DFT results

Formula; Symmetry; Method; Product of resistivity and electron mean free path along the least favourable axis [×10⁻¹⁶ Ω m²]
Sc2HfZr4Ti; P4/mmm; r2SCAN; 22.1
Y2PdAl8; P4/mmm; r2SCAN; 34.6